LiO$_{2}$Cl (P4$_{2}$/ncm), sheet, 1 ML | r2SCAN+D3(BJ) | average electron effective mass 1.27 mₑ
AlInCl$_{6}$ (C2) | OFR2 | average electron effective mass 0.87 mₑ